DFT results

We ran r²SCAN on the Cu3Au-type MnPt$_{3}$ (311) surface (slab thickness = 5.8 Å) and found that its net magnetic moment μ is 1.25 μB/atom. We ran GAM on Nb substituting for Sn in wurtzstannite CZTS (substitution level 1/4) (remark: doubtful: it includes the strain energy of another functional's geometry) and found that its substitutional energy is -0.01 eV. When a neutral vacant H site in Ba$_{8}$Sb$_{4}$OH$_{2}$ (I4/mmm) (calculated in a cell of 30 atoms) is calculated with TASK, the calculated ε(lowest unoccupied) − ε(highest occupied) is 0.965 eV. When W substituting for Mo (next to 2 N) in Ta$_{3}$Mo$_{3}$CN$_{3}$ (P4mm) (substitution level 1/12) is calculated with TM (remark: doubtful: it includes the strain energy of another functional's geometry), the substitutional energy is 0.30 eV. We ran r2SCAN+D3(BJ) on Pb substituting for In (site 2 of 7) in In7GaSe6S2 (P3m1) (1 in 21) and found that its substitutional energy is 1.46 eV. When a neutral vacant S site (site 4 of 4) in WMo$_{3}$S$_{8}$ (P$\bar{6}$m2) (relative to the pure elements, supercell of 48 atoms) is calculated with PET-OMat-S+D3(BJ) (machine-learned potential), the formation energy E$_{f}$ is 3.39 eV. We ran LDA on Cd substituting for Sb in filled skutterudite CaFe$_{4}$Sb$_{12}$ (substitution level 1/24) and found that its N(E) within ~0.4 eV of E$_{F}$ is 0.802 states/eV per atom. We ran r²SCAN on a neutral vacant F site in MnHfF$_{6}$ (Fm$\bar{3}$m) (relative to the pure elements, supercell of 32 atoms) and found that its formation energy E$_{f}$ is 6.58 eV. When a neutral vacant C site (site 5 of 5) in NbSi$_{4}$C$_{5}$ (P3m1) (relative to the pure elements, supercell of 70 atoms) is calculated with r²SCAN, the formation energy E$_{f}$ is 4.42 eV. When the MoZn$_{3}$ (0001) surface (P6$_{3}$/mmc) (slab thickness = 6.6 Å) is calculated with r2SCAN+D3(BJ)-ATM, the vacuum work function is 4.44 eV. We ran PET-OMat-S (machine-learned potential) on Ba$_{2}$LiAg$_{3}$In$_{3}$Ge (P$\bar{4}$m2) (remark: doubtful: it relaxed to a cell whose proportions differ from the given one's by over 8%) and found that its formation enthalpy is -0.28 eV atom⁻¹. We ran LDA on vanadium substituting for mercury in Cu₂HgSnTe₄ (I4̄2m, tetragonal) (1 in every 4 substituted) (remark: doubtful: the moment doesn't fit the electron count, so bands are partly filled on this k-mesh) and found that its total magnetic moment per cell is 2.083 μB and its max. atomic spin moment m$_{s}$ is 1.963 μB. We ran LDA on the Zr$_{2}$Co$_{2}$Sn (100) surface (P4/mbm) (slab thickness = 3.5 Å) and found that its vacuum work function is 3.68 eV. When a neutral Pd vacancy (site 3 of 3) in Sr2Pd4GeAs3 (P-4m2) (30-atom cell) is calculated with HISS, the N(E) within ~0.4 eV of E$_{F}$ is 0.390 states/eV per atom. We ran HSE06 on Au substituting for Co (site 2 of 2) in orthorhombic dicobalt silicide (substitution level 1/16) and found that its N(E) within ~0.4 eV of E$_{F}$ is 0.260 states/eV per atom, its degree of spin polarisation around E$_{F}$ is -5.58 %, its total magnetic moment per cell is 14.57 μB and its max. atomic spin moment m$_{s}$ is 1.603 μB. We ran AM05 on BaIr$_{2}$BAs (I4mm) and found that its N(E) within ~0.4 eV of E$_{F}$ is 0.338 states/eV per atom.